DFT-r2SCAN gives the 193Ir Mössbauer effect in orthorhombic Hf3Ir5 in Cmmm, orthorhombic a mean isomer shift against Ir metal of 0.54 mm/s.